Calculations on RbUO3Br [No. 11] with r2SCAN yield an electron band mass of 22.00 m_0.
Calculations on HfFeSi [No. 62] with r2SCAN yield a nearest-neighbour Fe–Si distance of 2.40 Å and a nearest-neighbour Hf–Si distance of 2.68 Å.